Cr3Co (Pm-3n) by LDA (VWN) -> calculated band gap 0.00 eV
ordered ScAs0.5Sb0.5 (P4/mmm) by MACE-MPA-0 (machine-learned potential) -> minimum optical phonon frequency ω_min at the Γ point (imaginary modes negative) 73.97 cm^-1
Ta2RuPt (Cmmm) by r2SCAN -> average volume per atom 16.0 Å^3/atom
cubic ZnO2, +3% [111] uniaxial strain by r2SCAN -> total energy per atom referenced to zero strain 5.043 meV per atom, uniaxial stress (tension positive) 5.743 GPa
Co2Pt (Cmcm) by PBEsol -> a 7.854 Å, unit-cell edge length b 4.454 Å, c-axis length 4.146 Å, mass density 14.33 g cm⁻³, ⟨dNN⟩ 2.518 Å, min. Co–1NN distance 2.503 Å
Ta2MoS4Se2 (P3m1) by vdW-DF3-opt2 -> average volume per atom 20.2 Å^3/atom
Sc3Cu2Ag3 (P-62m) by PBEsol -> bulk modulus B0 96 GPa
rock salt PbTe (Fm-3m) by r2SCAN+rVV10 -> bulk modulus B0 45 GPa; vs experiment: bulk modulus = 41.3 GPa (cubic, from single-crystal elastic constants)
RuCo6Ag3 (P3m1), uniaxial [1-100] strain of +3.6%, laterally clamped by HSE06 -> calculated band gap 0.00 eV
Mn3Co4 (I4/mmm) by PBEsol+DMFT -> long-time d-shell moment in the paramagnet (maximum over sites) 3.123 Bohr magnetons, maximum instantaneous local moment of a d shell 3.381 Bohr magnetons
ZrPb (I41/amd) by LDA (VWN) -> density of states within about 0.2 eV of the Fermi energy 0.711 states/eV per atom, Fermi velocity averaged over the Fermi surface 3.714 10⁵ m/s
PdZrF6 (R-3), P = 3 GPa by PBEsol -> density of states within about 0.2 eV of the Fermi energy 1.045 states/eV per atom
Fe3N2 (I4/mmm), spin-polarized, FM by vdW-DF -> calculated band gap 0.00 eV
CuHf (Pm-3m) by LDA -> density of states within about 0.2 eV of the Fermi energy 1.363 states/eV per atom, Fermi velocity averaged over the Fermi surface 2.763 10⁵ m/s, polycrystalline shear modulus in the Voigt-Reuss-Hill approximation 32.63 GPa, Hill Young's modulus EH 91.43 GPa, single-crystal elastic constant C11 175.8 GPa, single-crystal elastic constant C12 143.4 GPa
ReCo2Ge (Fm-3m) by SCAN -> net magnetization 1.22 μB/atom
Ta4VMn5 (P4/mmm) by r2SCAN -> density of states within about 0.2 eV of the Fermi energy 0.241 states/eV per atom